Calculated properties

compound & case & functional & remark & result \\
\hline
alpha-cristobalite SiO$_{2}$ (101) surface carrying 4.9 × 10¹⁴ single silanols/cm² & band of the La-O stretch of O bonded to Hf and La (mixed with the skeletal bend at Hf bonded to three N and O; 2 modes per cell) at the reacting site after the step La-O-H* + Hf(NMe2)4 → La-O-Hf(NMe2)3* + HNMe2 (earlier: LaCp3 binds at O-H and loses Cp as CpH, then H2O replaces the grafted group's Cp with OH, releasing CpH (twice)), 1.6 nm² cell & r²SCAN+rVV10 & other bonds also changed, which the equation doesn't show; the product may have lower forms & d$_{avg}$ of the bonds involved in the stretching mode 2.238 angstrom; Cartesian IFC between the bonded atoms in the bond direction 6.7 eV/Å² \\
hydroxylated m-HfO$_{2}$(-111) surface (OH coverage: 2.3 nm⁻² terminal, 2.3 nm⁻² bridging) & band of the antisymmetric Hf-O stretch of O bonded to three Hf and Mo (mixed with the antisymmetric Mo-F stretch of F bonded to Hf and Mo; the lower in wavenumber of 2 such; one mode per cell) at the reacting site after the step O-H* + MoF6 → O-MoF5* + HF, 1.3 nm² cell & DFT-PBEsol & other bonds also changed, which the equation doesn't show; the product may have lower forms & d$_{avg}$ of the bonds involved in the stretching mode 2.485 angstrom \\
NH$_{2}$/H-terminated Si(100)-(2×1) (one of each per dimer, all NH$_{2}$ on the same side of the dimer row) & band of the C-H stretch of CH2 bonded to C and N (the lower in wavenumber of 2 such; 3 modes per cell) at the reacting site after the step N-H* + Hf(NEtMe)4 → N-Hf(NEtMe)3* + HNEtMe, 1.2 nm² cell & r²SCAN+rVV10 & the product may have lower forms & d$_{avg}$ of the bonds involved in the stretching mode 1.106 angstrom; Cartesian IFC between the bonded atoms in the bond direction 26.0 eV/Å² \\
amorphous InGaZnO4 with 6.9 OH per nm² & band of the O-H stretch of OH bonded to Ga (one mode per cell) at the reacting site before the step O-SnMe3* + H2O → O-SnMe2(OH)* + CH4 (earlier: SnMe4 binds at O-H and loses Me as CH4), 1.2 nm² cell & r²SCAN+rVV10 & one small patch, and a learned potential made the glass & d$_{avg}$ of the bonds involved in the stretching mode 0.961 angstrom; Cartesian IFC between the bonded atoms in the bond direction 50.2 eV/Å² \\
β-Si$_{3}$N$_{4}$(0001) covered with NH$_{2}$ (6.0 nm⁻²) and NH (6.0 nm⁻²) & band of the symmetric N-C stretch of CH3 bonded to N (2 modes per cell) at the reacting site after the step N-H* + HfCp(NMe2)3 → N-Hf(C5H5)(NMe2)2* + HNMe2, 1.5 nm² cell & rev-vdW-DF2 & the product may have lower forms & d$_{avg}$ of the bonds involved in the stretching mode 1.457 angstrom \\
hydroxylated hexagonal La2O3(0001), with 10.0 OH per nm² & band of the O-H stretch of OH bonded to three La (3 modes per cell) at the reacting site before the step O-H* + HfCl4 → O-HfCl3* + HCl, 1.2 nm² cell & rev-vdW-DF2 & one of several forms of this termination & d$_{avg}$ of the bonds involved in the stretching mode 0.971 angstrom \\
pristine Ru(0001) & band of the symmetric C-H stretch of CH3 bonded to three Ru (one mode per cell) at the reacting site before the step Me* → CH2* + H* (earlier: Me is adsorbed alone), 1.0 nm² cell & rev-vdW-DF2 & - & d$_{avg}$ of the bonds involved in the stretching mode 1.126 angstrom \\
AlN(10-10) slab with a single H adsorbed on every top-layer N and a single NH$_{2}$ on every top-layer Al & band of the antisymmetric Hf-N stretch of NH2 bonded to Hf (2 modes per cell) at the reacting site before the step N-H* + N-Hf(NH2)3* → (N)2Hf(NH2)2* + NH3 (earlier: HfCl4 binds at N-H and loses Cl as HCl, then NH3 replaces the grafted group's Cl with NH2, releasing HCl (three times)), 0.9 nm² cell & DFT-PBEsol & another conformer than in r2SCAN+rVV10 & d$_{avg}$ of the bonds involved in the stretching mode 2.069 angstrom \\
bare Mo(110) & band of the symmetric C-H stretch of CH3 bonded to N (one mode per cell) at the reacting site after the step NMe2* → NMe* + CH3* (earlier: NMe2 is adsorbed alone), 1.1 nm² cell & r²SCAN+rVV10 & the product may have lower forms & d$_{avg}$ of the bonds involved in the stretching mode 1.096 angstrom; Cartesian IFC between the bonded atoms in the bond direction 28.9 eV/Å² \\
surface-hydroxylated α-Al$_{2}$O$_{3}$(1-102) with both non-bridging (4.1 nm⁻²) and bridging (4.1 nm⁻²) OH & band of the antisymmetric Si-C stretch of CH3 bonded to Si (mixed with the rock of CH3 bonded to Si; one mode per cell) at the reacting site after the step O-H* + SiMe3(NMe2) → O-SiMe3* + HNMe2, 1.2 nm² cell & rev-vdW-DF2 & the product may have lower forms & d$_{avg}$ of the bonds involved in the stretching mode 1.879 angstrom \\